Calculated properties

Task: estimate the r2SCAN meta-GGA result for Fe₂SnPb₃ (#42) (remark: doubtful).
Answer: energy relative to the composition-weighted average of FeSn₂ and FePb₂ in their I4/mcm forms 17.34 meV per atom